DFT results

- gaseous BFCl, name: chlorofluoroboron: ωB97M-V//ωB97X-D3(BJ) B 2s contribution to the orbital occupied by the extra electron at the optimized anion geometry 47 %, B 2p contribution to the orbital occupied by the extra electron at the optimized anion geometry 24 %, Cl 3p contribution to the orbital occupied by the extra electron at the optimized anion geometry 17 %, F 2p contribution to the orbital occupied by the extra electron at the optimized anion geometry 5 %, proportion of the added electron's orbital lying outside the occupied shells of the free atoms at the optimized anion geometry 8 %, r$_{rms}$ (added-electron orbital, anion at its optimized geometry) 1.7 Å
- gaseous BO, name: boron monoxide: ωB97M-V//ωB97X-D3(BJ) B 2s contribution to the orbital occupied by the extra electron at the optimized anion geometry 62 %, B 2p contribution to the orbital occupied by the extra electron at the optimized anion geometry 24 %, O 2p contribution to the orbital occupied by the extra electron at the optimized anion geometry 6 %, proportion of the added electron's orbital lying outside the occupied shells of the free atoms at the optimized anion geometry 8 %, r$_{rms}$ (added-electron orbital, anion at its optimized geometry) 1.4 Å